Simulation summary

Sr3GaGe3 in Imm2 / r²SCAN / ρ_calc 4.79 g/cm3 / ΔE vs. competing phases 20 meV per atom / atomization energy per atom 3.50 eV atom⁻¹ / total DOS at the Fermi energy 0.38 per eV per atom
tetragonal GaAlSb₂(112) in P-4m2, No. 115 / r2SCAN+rVV10 / ionization energy 4.89 eV